According to DFT (r2SCAN), CoScB₄ [Pbam, #55] has a vibrational Helmholtz free energy at 50 K of 95 meV atom⁻¹, a vibrational Helmholtz free energy at 100 K of 94 meV atom⁻¹, a vibrational Helmholtz free energy at 200 K of 90 meV atom⁻¹, a vibrational Helmholtz free energy at 298 K of 81 meV atom⁻¹, a vibrational Helmholtz free energy at 600 K of 22 meV atom⁻¹ and a vibrational Helmholtz free energy at 1000 K of -108 meV atom⁻¹. According to r²SCAN+rVV10, TlErS2 [R-3m] has a vibrational Helmholtz free energy at 50 K of 26 meV atom⁻¹, a vibrational Helmholtz free energy at 100 K of 19 meV atom⁻¹, a vibrational Helmholtz free energy at 200 K of -6 meV atom⁻¹, a vibrational Helmholtz free energy at 298 K of -42 meV atom⁻¹, a vibrational Helmholtz free energy at 600 K of -197 meV atom⁻¹ and a vibrational Helmholtz free energy at 1000 K of -461 meV atom⁻¹.